| formula | symmetry | functional | remark | calculated band gap [eV] |
|---|---|---|---|---|
| Sn3SSeTe | P3m1, trigonal | HSE06 hybrid DFT | doubtful: the step to a band edge, which was taken from another method's bands, may not hold here | 0.0 |